DFT results

We ran HSE06 + SOC on the AlP1−xSbx (x = 0.8125)/InAs1−xPx (x = 0.5625) heterojunction, coherently strained to (110)-oriented InAs0.4375P0.5625 and found that its CBO (InAs0.4375P0.5625 − AlP0.1875Sb0.8125) is -0.820 eV, its VBO (AlP0.1875Sb0.8125 − InAs0.4375P0.5625) is 0.403 eV, its calculated band gap Eg of AlP0.1875Sb0.8125 is 1.29 eV and its calculated band gap Eg of InAs0.4375P0.5625 is 0.875 eV.
We ran a dielectric-dependent hybrid + SOC on β-Al0.25In0.25Ga1.5O3/β-Al0.5In0.25Ga1.25O3 on β-In0.25Ga1.75O3(010) and found that its CBO (β-Al0.5In0.25Ga1.25O3 − β-Al0.25In0.25Ga1.5O3) is 0.230 eV, its calculated band gap Eg of β-Al0.25In0.25Ga1.5O3 is 4.90 eV and its calculated band gap Eg of β-Al0.5In0.25Ga1.25O3 is 5.07 eV.
We ran HSE06 + SOC on the AlAs/AlAs1−xSbx (x = 0.3125) heterojunction, coherently strained to (001)-oriented AlAs0.6875Sb0.3125 and found that its CBO (AlAs0.6875Sb0.3125 − AlAs) is 0.192 eV, its VBO (AlAs − AlAs0.6875Sb0.3125) is -0.334 eV, its calculated band gap Eg of AlAs is 1.74 eV and its calculated band gap Eg of AlAs0.6875Sb0.3125 is 1.60 eV.
We ran HSE06 + SOC on the HgxMg1−xSe (x = 0.3125)/MgSe heterojunction, coherently strained to (110)-oriented InP and found that its CBO (MgSe − Hg0.3125Mg0.6875Se) is 0.974 eV, its VBO (Hg0.3125Mg0.6875Se − MgSe) is 0.662 eV, its calculated band gap Eg of Hg0.3125Mg0.6875Se is 1.90 eV and its calculated band gap Eg of MgSe is 3.53 eV.
We ran a dielectric-dependent hybrid + SOC on the β-(AlxGa1−x)2O3 (x = 0.375)/β-AlxIn1−xGaO3 (x = 0.75) heterojunction, coherently strained to (001)-oriented β-Al0.75Ga1.25O3 and found that its CBO (β-Al0.75In0.25GaO3 − β-Al0.75Ga1.25O3) is -0.282 eV, its calculated band gap Eg of β-Al0.75Ga1.25O3 is 5.94 eV and its calculated band gap Eg of β-Al0.75In0.25GaO3 is 5.61 eV.
When the ZnO/CdxZn1−xO (x = 0.0625) heterojunction, coherently strained to (10−10)-oriented ZnO is calculated with HSE06 + SOC, the CBO (Cd0.0625Zn0.9375O − ZnO) is -0.136 eV, the calculated band gap Eg of ZnO is 2.47 eV and the calculated band gap Eg of Cd0.0625Zn0.9375O is 2.30 eV.
When the AlxGa1−xAs (x = 0.8125)/InxGa1−xP (x = 0.3125) heterojunction, coherently strained to (001)-oriented GaAs is calculated with HSE06 + SOC, the CBO (In0.3125Ga0.6875P − Al0.8125Ga0.1875As) is 0.0418 eV, the VBO (Al0.8125Ga0.1875As − In0.3125Ga0.6875P) is -0.0489 eV, the calculated band gap Eg of Al0.8125Ga0.1875As is 1.97 eV and the calculated band gap Eg of In0.3125Ga0.6875P is 1.96 eV.
We ran HSE06 + SOC on the MgxZn1−xO (x = 0.125)/Mg0.125Cd0.125Zn0.75O heterojunction, coherently strained to (0001)-oriented GaN and found that its CBO (Mg0.125Cd0.125Zn0.75O − Mg0.125Zn0.875O) is -0.343 eV, its calculated band gap Eg of Mg0.125Zn0.875O is 2.73 eV and its calculated band gap Eg of Mg0.125Cd0.125Zn0.75O is 2.38 eV.